compound  symmetry  theory  energy of formation [eV per atom]
GaZn2AgO4  Aem2  DFT-r2SCAN  -1.43